compound, case, method, remark, result
α-cristobalite SiO₂(101) surface with 4.9 NH₂ groups per nm², "etch step (*O)3Si(NH2) + HCl(g) → (*O)2SiCl(NH2) + *OH (HCl breaking the Si-O back bond), periodic slab with a lateral area of 1.63 nm²", transition-state theory on r²SCAN+rVV10, "this method missed its lab check on barriers; a higher saddle may lie on the way; a proton is already shared or passed in the adsorbed state; the surface is metastable, as it has a lower form", common logarithm of the rate coefficient in s⁻¹ for crossing the barrier from the adsorbed state at 25 °C -19.2; common logarithm of the rate coefficient in s⁻¹ for crossing the barrier from the adsorbed state at 250 °C -5.5; common logarithm of the rate coefficient in s⁻¹ for crossing the barrier from the adsorbed state at 600 °C 1.8
"otherwise clean Si(001)-2×1, with its top three layers of Ge", "reaction Cl* + H* → HCl(g) (recombinative desorption) at the two atoms of one dimer (Ge-Cl and Ge-H), 2.36 nm² slab cell", transition-state theory on r²SCAN+rVV10, this method missed its lab check on barriers; the products lie above the transition state, "log k (base 10, s⁻¹), 400 °C 1.3; log k (base 10, s⁻¹), 600 °C 4.0; log k (base 10, s⁻¹), 800 °C 5.7; log k (base 10, s⁻¹), 1000 °C 6.9"
otherwise clean Si(001)-(2×1) surface, "reaction CH2* → CH* + H* (decomposition of an adsorbed fragment; the group's H moves to a surface Si atom that is two bonds from its site) bridging the two atoms of one dimer (Si and Si), 2.36 nm² slab cell", transition-state theory on RPBE//r²SCAN+rVV10, r2SCAN+rVV10 missed its lab check on barriers, "log k (base 10, s⁻¹), 400 °C -1.6; log k (base 10, s⁻¹), 600 °C 1.8; log k (base 10, s⁻¹), 800 °C 3.9; log k (base 10, s⁻¹), 1000 °C 5.4"
bare MgO(100), "reaction AlMe3 → AlMe2* + Me* (dissociative adsorption), 1.41 nm² cell", transition-state theory on HSE06-D3(BJ)//r²SCAN+rVV10, r2SCAN+rVV10 missed its lab check on barriers, log10 of the rate coefficient in s⁻¹ for crossing the barrier out of the adsorbed state at 100 °C -14.8; log10 of the rate coefficient in s⁻¹ for crossing the barrier out of the adsorbed state at 200 °C -8.8; log10 of the rate coefficient in s⁻¹ for crossing the barrier out of the adsorbed state at 300 °C -4.9; log10 of the rate coefficient in s⁻¹ for crossing the barrier out of the adsorbed state at 400 °C -2.2
monoclinic HfO₂(-111) bearing 2.3 terminal OH and 2.3 bridging OH per nm² (hydroxylated), "reaction O-H* + SnCl4 → O-SnCl3* + HCl (first ligand exchange), periodic cell with a 1.31 nm² cross section", transition-state theory on HSE06-D3(BJ)//r²SCAN+rVV10, r2SCAN+rVV10 missed its lab check on barriers; a lower path may exist, common logarithm of the rate coefficient in s⁻¹ for reaction from the adsorbed state at T = 100 °C -1.7; common logarithm of the rate coefficient in s⁻¹ for reaction from the adsorbed state at T = 200 °C 1.4; common logarithm of the rate coefficient in s⁻¹ for reaction from the adsorbed state at T = 300 °C 3.4; common logarithm of the rate coefficient in s⁻¹ for reaction from the adsorbed state at T = 400 °C 4.8
(111) surface of germanium with every outermost atom terminated by a single hydrogen atom, "etch step (*Ge)2GeF2 + HF(g) + H2O(g) → (*Ge)GeF3 + *GeH + H2O(g) (HF breaking the Ge-Ge back bond, with H2O as the proton's relay; once the site has reacted with 1 HF), periodic slab with a lateral area of 1.25 nm²", transition-state theory on r²SCAN+rVV10, this method missed its lab check on barriers; a lower path may exist, common logarithm of the rate coefficient in s⁻¹ for crossing the barrier from the adsorbed state at 25 °C -17.7; common logarithm of the rate coefficient in s⁻¹ for crossing the barrier from the adsorbed state at 250 °C -5.3; common logarithm of the rate coefficient in s⁻¹ for crossing the barrier from the adsorbed state at 600 °C 1.4
Pd(111) at a terrace loading of 3.8 Cl/nm², "etch step *PdCl + *Cl → PdCl2(g) (the Pd is an adatom, and takes Cl from the terrace), lateral cell area of 1.05 nm²", transition-state theory on rev-vdW-DF2//r²SCAN+rVV10, not checked against measurements; its electronic state is in doubt; the products lie above the transition state; the saddle may be that of another motion, "base-10 logarithm of the rate constant over the barrier, in s⁻¹, at 25 °C 11.6; base-10 logarithm of the rate constant over the barrier, in s⁻¹, at 250 °C 11.9; base-10 logarithm of the rate constant over the barrier, in s⁻¹, at 600 °C 12.1"
amorphous InGaZnO4 with 6.9 OH per nm², "reaction O-H* + GaEt3 → O-GaEt2* + C2H6 (first ligand exchange), 1.16 nm² cell", transition-state theory on HSE06-D3(BJ)//r²SCAN+rVV10, r2SCAN+rVV10 missed its lab check on barriers; one patch of a glass that a learned potential made, common logarithm of the rate coefficient in s⁻¹ for reaction from the adsorbed state at T = 100 °C 5.0; common logarithm of the rate coefficient in s⁻¹ for reaction from the adsorbed state at T = 200 °C 6.6; common logarithm of the rate coefficient in s⁻¹ for reaction from the adsorbed state at T = 300 °C 7.6; common logarithm of the rate coefficient in s⁻¹ for reaction from the adsorbed state at T = 400 °C 8.4